vdW-DF-cx run on RhPb (P6/mmm) finished: lattice constant a = 5.675 Å, lattice constant c = 4.457 Å; vs lab value: a = 5.678, c = 4.428 Å (CoSn type, X-ray diffraction)
rev-vdW-DF2 run on rubidium carbonate (P2₁/c) finished: lattice constant a = 5.887 Å, lattice constant b = 10.153 Å, lattice constant c = 7.189 Å, cell angle β = 98.95 degrees
LAK run on spinel CuRh2S4 (Fd-3m) finished: energy of formation = -0.6 eV/atom
revPBE run on cobalt gallate (Imma) (remark: in its own antiferromagnetic order) finished: net moment = 0.0 μB/atom